Computed values

Formula	Space group	Theory	Formation enthalpy [eV/atom]
Sr3Fe2O5I2	I4/mmm	r2SCAN+U	-2.31